First-principles data

Calculations on LaCeO₂Te (space group I4mm) with r²SCAN yield an average QTAIM atomic volume of La of 20.2 Å3, an average QTAIM atomic volume of Ce of 19.7 Å3, an average QTAIM atomic volume of O of 13.6 Å3 and an average QTAIM atomic volume of Te of 43.0 Å3.

Calculations on FeRu3Ir4 (space group C2/m) with r²SCAN yield a total magnetic moment per atom of 0.0 μB per atom.

Calculations on Ca₂NiPd₃As₄ (space group P-4m2) with r²SCAN yield a ρ × λ (worst axis) of 27.2 ×10⁻¹⁶ Ω m².

With r²SCAN, we obtain for Gd3Pt (space group Pnma) a partial DOS of Gd 5d states at E_F per eV and Gd atom of 0.87, a partial DOS of Gd 4f states at E_F per eV and Gd atom of 0.030 and a partial DOS of Pt 5d states at E_F per eV and Pt atom of 0.13.

With r²SCAN, we obtain for YPt₄Al₃ (space group R-3m) an optical absorption per unit volume of a small spherical particle in water between 400 and 700 nm of 23 μm²/μm³ and an optical absorption per unit volume of a small spherical particle in water between 700 and 1350 nm of 3.8 μm²/μm³.

With r²SCAN, we obtain for RhRuO4 (space group P21/c) a cell volume per atom of 10 Å^3/atom.

With r²SCAN, we obtain for Rb₂K₂IrO₄ (space group C2/m) a Rb 4p PDOS per atom integrated over occupied states of 5.9, a centroid of the occupied Rb 4p PDOS (E_VBM = 0) of -11.25 eV, a K 3p PDOS per atom integrated over occupied states of 5.9, a centroid of the occupied K 3p PDOS (E_VBM = 0) of -14.01 eV, an Ir 5d PDOS per atom integrated over occupied states of 6.7 and a centroid of the occupied Ir 5d PDOS (E_VBM = 0) of -3.82 eV.

With r2SCAN shifted to the HSE06 gap, we obtain for Sr₈RhSi₂O₁₄ (space group C2) a principal refractive index at 589 nm (axis inclined 15° to c) of 1.86, a n(589 nm) at 35° from the a axis of 1.94 and an index of refraction for b-polarized light (589 nm) of 1.99.

Calculations on Ti6ZnSb (space group P-6m2) with r²SCAN yield a magnitude of the Sb quadrupole coupling constant of 1.15 MHz and a highest pure quadrupole resonance frequency of antimony of 0.334 MHz.

With r²SCAN, we obtain for gadolinium pyrogermanate (space group P1) a total magnetic moment per atom of 0.0 μB per atom.

With r²SCAN, we obtain for Ca₂Ni₃Cu (space group R-3m) an unscreened Drude plasma frequency ħω_p of 3.60 eV, a smallest principal value of unscreened ħω_p of 3.49 eV, an energy of the lowest plasmon mode of 9.10 eV, a plasmonic figure of merit −ε′/ε″ at 633 nm of 0.51, a solar absorptivity of the opaque material of 38 % and a luminous transmittance of a 10 nm thick film of 31 %.

Calculations on BaCa₂Se₃ (space group P-3m1) with r2SCAN+rVV10 yield a distance between the nearest calcium and selenium atoms of 3.00 Å and a distance between the nearest barium and selenium atoms of 3.23 Å.

Calculations on La3AlO6 (space group Cmc21) with r²SCAN yield an O 2p PDOS per atom integrated over occupied states of 4.9 and a centroid of the occupied O 2p PDOS (E_VBM = 0) of -1.36 eV.

With r2SCAN+rVV10, we obtain for CaCuCrTe₃ (space group P2₁/m) a bulk elastic modulus of 47 GPa.

With r2SCAN+rVV10, we obtain for LiPu2Br6 (space group P-31m) a density of states at the Fermi level with spin-orbit coupling of 0.90 per eV per atom.

With r²SCAN, we obtain for Ta₃Mo₂B₆ (space group Cmmm) a partial DOS of Ta 5d states at E_F per eV and Ta atom of 0.61, a partial DOS of Mo 4d states at E_F per eV and Mo atom of 0.78 and a partial DOS of B 2p states at E_F per eV and B atom of 0.092.